polar orthorhombic (Pca21) HfO2 with In on 6.25% of the cation sites and compensating vacancies on 1.56% of the O sites, σ = 0, single SQS configuration, Hf30In2O63 by r2SCAN (remark: not checked against measurements) → average high-frequency dielectric constant ε_∞ 4.67
monoclinic (P21/c) HfO2 with Zr on 75% of the cation sites, with the dopants filling adjacent cation planes in turn, normal to the polar phase's b axis, stress-free, Zr24Hf8O64 cell by r²SCAN+rVV10 (remark: not checked against measurements) → average high-frequency dielectric constant ε_∞ 4.82
Mg-doped monoclinic Hf0.5Zr0.5O2 (P21/c) with Mg on 3.12% of cation sites and charge-compensating vacancies on 1.56% of O sites, σ = 0, single SQS configuration, Zr16Hf15MgO63 by HSE06 (remark: not checked against measurements) → average high-frequency dielectric constant ε_∞ 4.33
tetragonal (P42/nmc) HfO2 co-doped with Gd on 12.5% and Si on 6.25% of the cation sites, with compensating vacancies on 3.12% of the O sites, σ = 0, single SQS configuration, Hf26Gd4Si2O62 by PBEsol (remark: not checked against measurements; the tetragonal cell is distorted, and is tetragonal only on average) → average high-frequency dielectric constant ε_∞ 4.92